harmonic transition-state theory on optB88-vdW//rev-vdW-DF2 run on reaction Mo(CH3C(CH2)(CH3)N)((CH3)3CN)(N(CH3)2)2* → Mo((CH3)3CN)(N(CH3)2)2* + CH3C(CH2)(CH3)N* on Si-terminated hexagonal MoSi2(10-11) (remark: the same calculation in rev-vdW-DF2 missed its lab check on barriers; the saddle has no imaginary mode on a rigid slab; the barrier may be too low, as DFT didn't follow the whole path) finished: log10 of the forward rate constant in s⁻¹ (200 °C) = 5.4, log10 of the forward rate constant in s⁻¹ (300 °C) = 7.0, log10 of the forward rate constant in s⁻¹ (400 °C) = 8.1, log10 of the backward rate constant in s⁻¹ (300 °C, per site at unit coverages) = 0.7
PBEsol (partly with r2SCAN force constants) + T-matrix and Boltzmann transport run on zincblende AlP (space group F-43m), F(P), +2 charge state, F displaced from the lattice site on relaxation, without phonon–carrier scattering (remark: the same calculation in r2SCAN missed its lab check on dopants that give free carriers; the defect's scattering is probably a little low) finished: lattice thermal conductivity at 300 K (1e17 defects/cm³) = 82.4 W/(m K), lattice thermal conductivity at 300 K (1e18 defects/cm³) = 80.4 W/(m K), lattice thermal conductivity at 300 K (1e19 defects/cm³) = 66.9 W/(m K), lattice thermal conductivity at 300 K (1e20 defects/cm³) = 34.7 W/(m K), lattice thermal conductivity at 300 K (1e21 defects/cm³) = 12.5 W/(m K)